DFT results

Compound; Space group; Theory; Heat of formation [eV/atom]
Sr₂ScBiO₆; #148; SevenNet-0+D3(BJ) (machine-learned potential); -2.57
Sr2PdPtBi2; Pc; DFT-PBEsol; -0.72
LaPt4Zn; F-43m; r2SCAN+D3(BJ); -0.81
MgRuSn; #47; DFT-PBEsol; -0.13